Q: What does DFT (PBEsol) give for a neutral Sn-on-Ga antisite in Mg3GaSn4 (space group Pmmm) (32-atom cell, from the pure elements)?
A: The E_form is 0.1 eV.

Q: What does DFT-LDA give for monoclinic Cu₄Au₂Pt₃ (space group C2/m)?
A: The calculated band gap is 0.0 eV.

Q: What does DFT (r2SCAN) give for Sr3NbTi2O9 (space group Cmmm)?
A: The density of states within about 0.4 eV of the Fermi energy is 0.189 states/eV per atom.

Q: What does DFT (PBEsol) give for tetragonal AlZn₂Cu (space group I4/mmm)?
A: The density of states within about 0.2 eV of the Fermi energy is 0.320 states/eV per atom, the Fermi velocity averaged over the Fermi surface is 11.11 10⁵ m/s, the G_VRH is 16.67 GPa, the Hill-averaged Young's modulus is 47.54 GPa, the C11 is 148.5 GPa and the C12 is 97.50 GPa.

Task: estimate the TM result for a neutral vacant O site (4-fold site) in orthorhombic ScAcO₃ (space group Imma) (30-atom simulation cell, with respect to the elemental phases) (remark: doubtful: it includes the strain energy of another functional's geometry).
Answer: E_form 6.5 eV

Task: estimate the hybrid DFT (HSE06) result for rhombohedral AlZn₂Y₄Mg (space group R3̄m).
Answer: density of states within about 0.2 eV of the Fermi energy 0.697 states/eV per atom

Q: What does DFT (r2SCAN) give for tetragonal ordered FeSi₀.₅Ge₀.₅ (space group P4/mmm)?
A: The Debye temperature from elastic wave velocities is 491.2 K.

Task: estimate the DFT (PBEsol) result for trigonal Fe₅Ge (space group P3̄m1).
Answer: polycrystalline transverse sound velocity 2.971 km/s and Debye temperature from elastic wave velocities 444.5 K